{"compound": "Ba2Pt2InSnGe4", "space_group": "P4mm", "method": "r2SCAN meta-GGA", "remark": "doubtful: the k-mesh, or the interpolation on it, may be too coarse", "lattice parameter a [angstrom]": 4.700, "lattice constant c [angstrom]": 10.63}
{"compound": "Pt6NbAl8", "space_group": "#8", "system": "pair arrangement: intermediate", "method": "HSE03", "remark": "doubtful: it includes the strain energy of another functional's geometry", "E(pair) − E(isolated defects) [eV]": -0.818}
{"compound": "Ni5ZnP", "space_group": "#123", "system": "point defect Te_P, sublattice concentration 1/4", "method": "GGA-PBEsol", "average DOS within approximately ±0.4 eV of the Fermi level [states/eV per atom]": 0.927}
{"compound": "NiAs-type SnCu", "space_group": "P63/mmc", "system": "In substituting for Sn, 12.5% In", "method": "HISS", "average DOS within approximately ±0.4 eV of the Fermi level [states/eV per atom]": 0.276}
{"compound": "In3GaTeSe3", "space_group": "Pm", "method": "r2SCAN+rVV10", "hole effective mass (harmonic mean over directions) [m₀]": 0.227}
{"compound": "Ca2InGa3Al4", "space_group": "#115", "system": "point defect Al_Ga (q = 0) (4-fold site), periodic cell with 40 atoms", "method": "r2SCAN+D3(BJ)", "average DOS within approximately ±0.4 eV of the Fermi level [states/eV per atom]": 0.251}
{"compound": "(110)-oriented Y2RuNi surface", "space_group": "#123", "system": "7.1 Å thick film", "method": "GGA-PBEsol", "computed band gap [eV]": 0.00}
{"compound": "(110)-oriented Ag5Cu surface", "space_group": "#123", "system": "8.1 Å thick film", "method": "HSE06 hybrid DFT", "remark": "doubtful", "average DOS within approximately ±0.2 eV of the Fermi level [states/eV per atom]": 0.236}
{"compound": "W7Mo", "space_group": "#166", "system": "point defect Mo_W (q = 0) (site 1 of 3), periodic cell with 32 atoms", "method": "GGA-PBEsol", "average DOS within approximately ±0.4 eV of the Fermi level [states/eV per atom]": 0.505}
{"compound": "NbWS4", "space_group": "#160", "system": "point defect Nb_W (q = 0) (site 1 of 2), periodic cell with 36 atoms", "method": "rVV10", "average DOS within approximately ±0.4 eV of the Fermi level [states/eV per atom]": 0.482}
{"compound": "NbMo2Pt", "space_group": "#40", "method": "r2SCAN meta-GGA", "volume per atom [Å^3/atom]": 16.1}
{"compound": "(100)-oriented TaZn8 surface", "space_group": "#139", "system": "12.3 Å thick film", "method": "r2SCAN meta-GGA", "surface energy [J/m²]": 0.91}
{"compound": "RuB2 (ruthenium diboride)", "system": "(110) slab, ~7 Å thick, outermost B replaced by P", "method": "vdW-DF-C09", "WF [eV]": 5.10}
{"compound": "(100)-oriented Sc2Pd2Ga surface", "space_group": "#71", "system": "8.5 Å thick film", "method": "r2SCAN+SOC", "average DOS within approximately ±0.2 eV of the Fermi level [states/eV per atom]": 0.676}
{"compound": "BiSb3SeTe5", "space_group": "#8", "system": "two-dimensional structure, 1-layer slab", "method": "r2SCAN+D3(BJ)", "mean nearest-neighbour distance [angstrom]": 2.935, "thickness excluding van der Waals radii [angstrom]": 7.518, "lattice parameter a [angstrom]": 4.251, "b-axis lattice constant [angstrom]": 7.365}
{"compound": "Y3PtIn3Sn2", "space_group": "#189", "method": "r2SCAN+D3(BJ)-ATM", "heat of formation [eV atom⁻¹]": -0.82}
{"compound": "Cu8Sn", "space_group": "I4/mmm", "system": "neutral Cu vacancy (next to 10 Cu and 2 Sn), 27-atom cell, Cu-rich", "method": "MACE-MPA-0 (machine-learned potential)", "defect formation enthalpy ΔHf [eV]": 0.67}
{"compound": "Ag2GeS2Te", "space_group": "Imm2", "method": "GGA-PBEsol", "frequency of the lowest Γ-point optical mode (negative values denote imaginary frequencies) [cm-1]": 32.62}
{"compound": "(110)-oriented Ta5Ru3 surface", "space_group": "#123", "system": "4.5 Å thick film", "method": "HSE06 hybrid DFT", "computed band gap [eV]": 0.00}
{"compound": "Bi2Se3 (dibismuth triselenide)", "space_group": "#167", "system": "(0001) surface, 13.0 Å thick film", "method": "DFT-LDA", "computed smallest direct gap [eV]": 0.943, "measured": "bulk Bi2Se3 (tetradymite, R-3m): band gap 0.27 eV (298 K)"}
{"compound": "IrCo2Ag", "space_group": "#166", "method": "GGA-PBEsol", "remark": "without LO-TO splitting", "highest optical phonon frequency at Γ [cm-1]": 294}
{"compound": "(110)-oriented InCu3O2 surface", "space_group": "#64", "system": "4.6 Å thick film", "method": "HSE06 hybrid DFT", "computed band gap [eV]": 1.98}
{"compound": "Ga2Al3As4Sb", "space_group": "Imm2", "system": "neutral Al vacancy (site 3 of 3), 30-atom cell", "method": "HSE06 hybrid DFT", "remark": "doubtful: the moment doesn't fit the electron count, so bands are partly filled on this k-mesh", "computed max. energy gap near EF [eV]": 0.899, "computed energy gap between occupied and unoccupied states [eV]": 0.000, "M_tot per cell [μB]": 2.025, "maximum local spin moment [μB]": 0.295}
{"compound": "HfZr4N4", "space_group": "#87", "system": "point defect Ta_Hf, sublattice concentration 1/4", "method": "GGA-PBEsol", "average DOS within approximately ±0.4 eV of the Fermi level [states/eV per atom]": 0.385}
{"compound": "NbRu2Al", "space_group": "P4/mmm", "method": "r2SCAN meta-GGA", "lattice parameter a [angstrom]": 3.101, "lattice constant c [angstrom]": 6.070, "volumetric mass density [g/cm3]": 9.162, "mean nearest-neighbour distance [angstrom]": 2.658, "shortest nearest-neighbor distance [angstrom]": 2.649}
{"compound": "KH3Cu2P2O8F2", "space_group": "C2/m", "system": "neutral H vacancy (1-fold site), 36-atom cell", "method": "PBEsol+DMFT", "largest local d moment surviving at long times in the paramagnet [μB]": 1.137, "largest instantaneous d-electron local moment [μB]": 1.231}
{"compound": "MgMn6Sn6", "space_group": "P6/mmm", "system": "Si substituting for Sn (site 1 of 3), 16.7% Si", "method": "r2SCAN meta-GGA", "remark": "doubtful", "M_tot per cell [μB]": 14.83}
{"compound": "Ti3VC3", "space_group": "#63", "system": "point defect Vac_C (q = 0) (site 1 of 2), periodic cell with 28 atoms", "method": "GGA-PBEsol", "remark": "doubtful: the average over energy may be far from the value at the Fermi level itself, and can even change the other way", "average DOS within approximately ±0.4 eV of the Fermi level [states/eV per atom]": 0.508}
{"compound": "Bi2S3O12", "space_group": "C2/c", "system": "Ge substituting for Bi, 1 in 4", "method": "BEEF-vdW", "remark": "doubtful: differences from other cells or methods may come from unequal k-meshes, smearings or other settings", "maximum local spin moment [μB]": 0.350}
{"compound": "(11-20)-oriented ZrAuCu surface", "space_group": "#187", "system": "8.9 Å thick film", "method": "HSE06 hybrid DFT", "average DOS within approximately ±0.2 eV of the Fermi level [states/eV per atom]": 0.696}
{"compound": "Na2LiPSe4", "space_group": "I-4", "method": "HISS", "computed band gap [eV]": 2.80}
{"compound": "PtGaSi", "space_group": "P4/nmm", "system": "(100) surface, 10.3 Å film", "method": "r2SCAN+rVV10", "remark": "doubtful: it includes the strain energy of another functional's geometry", "surface energy [J/m²]": 1.44}